Simulation summary

compound, symmetry, system, method, surface energy [J/m2]
BaPd2Ga, R-3m, "(11-20) surface, 6.6 Å film", PET-OMat-S (machine-learned potential), 0.7